DFT results

Q: What does r²SCAN give for Ir1 P1 W1 [P-62m, No. 189] (ISPIN = 1)?
A: The crystal density is 16.11 g/cm3, the cohesive energy of the solid is 6.47 eV/atom and the electronic DOS g(EF) is 0.17 per eV per atom.